Computed values

compound & symmetry & system & method & strain normal to the (0001) plane [%] \\
\hline
Hf2Mo3C5 & R-3m & +2% biaxial strain in the (0001) plane & DFT-PBEsol & -2.455 \\